Computed values

| crystal | symmetry | system | method | lattice contribution to the thermal conductivity [W/mK] | isotopically pure κ_ph [W/mK] | κ_lat (grain size 100 nm) [W/mK] | lattice thermal diffusivity [mm²/s] | heat capacity at constant volume (C_v) [MJ/(m³ K)] | heat-capacity-weighted anharmonic phonon linewidth as a percentage of frequency |
|---|---|---|---|---|---|---|---|---|---|
| Cu2MoSe4 | I-42m | at 300 K | r²SCAN+rVV10 | 4.9 | 5.1 | 3.2 | 3.0 | 1.67 | 1.1 |